First-principles data

According to LAK ΔSCF on r2SCAN geometries, an O atom (of a hydroxyl; neighbours Ga at 1.88 Å (which has 4 O), Ga at 2.02 Å (5 O); H at 0.975 Å; 0.97 Å from the defect) at interstitial H (charge -1; as a hydroxyl; nearest metals Ga at 2.4 Å, Ga at 2.4 Å, In at 3.0 Å, In at 3.0 Å and Zn at 3.3 Å) in amorphous indium gallium zinc oxide with an atomic ratio of In:Ga:Zn = 3:1:1 (remark: a learned potential made the glass; metals trap two of the electrons, and in HSE06 such forms are almost never as stable as charge +1; includes a lasting rearrangement of the glass; without the cell's charged background, about 0.2 eV higher per unit of positive charge) has a core-electron binding energy shift ΔCEBE of O 1s from the O mean in the defect-free film of 1.29 eV.

At the r2SCAN ΔSCF on r2SCAN+rVV10 geometries level, an O atom (bonded to P, and to Si of the surface) of intact adsorbed BuPO3H2 on F-terminated amorphous SiO2 (4.1 F nm⁻²) (surface coverage 0.69 nm⁻²) (remark: not checked against measurements; one small patch, and a learned potential made the glass; the surface is metastable, as it has a lower form) shows a core-level O 1s binding-energy shift (relative to O bonded to P in gaseous BuPO3H2) of 2.66 eV, an initial-state part of the O 1s shift (relative to O bonded to P in gaseous BuPO3H2) of 3.43 eV and a final-state (screening) part of the O 1s shift (relative to O bonded to P in gaseous BuPO3H2) of -0.77 eV.

At the PBEsol ΔSCF on r2SCAN geometries level, Se at the O position in beta-Ga2O3 (C2/m) (charge +2, on the O site with 3 Ga at 1.84 to 1.94 Å, atom: O with 1 Se at 1.86 Å and 2 Ga at 1.94 to 2.13 Å, 1.9 Å from the defect) (remark: such values missed their lab check) shows an O 1s BE shift referenced to the same crystallographic site in the pristine host of 1.87 eV and a ΔEB(O 1s) relative to the perfect-crystal O site average of 1.65 eV.

At the PBEsol ΔSCF on HSE06 geometries level, an O atom (bonded to 3 Si at 1.75 to 1.87 Å; 1.7 Å from the defect's centre; 4.4 Å into the amorphous SiO2 from the interface) at an O vacancy (charge +2; 5.7 Å into the amorphous SiO2 from the interface) in a stack of orthorhombic Hf0.5Zr0.5O2(100)/amorphous SiO2 stack (remark: atoms' shifts narrowly missed their lab check; one small model of the interface; the alloy is an ordered stand-in; includes a wider rearrangement of the stack) shows an O 1s core-level shift (CLS) referenced to the same atom in the defect-free cell of 2.56 eV, an O 1s chemical shift due to initial-state effects, relative to the same atom in the defect-free system of 3.04 eV and a core-hole screening contribution to the O 1s shift with respect to the same atom in the absence of the defect of -0.48 eV.